Calculated properties

Formula; Space group; Theory; Incompressibility [GPa]
Al2SeS; Cm, #8; rev-vdW-DF2; 23
InGeO3; P-31m, #162; PBE0-1/3; 125
Sc3Pd2Al3Si; P-62m, #189; DFT-HSE06; 109
Ba3La; Cmmm, #65; HISS; 12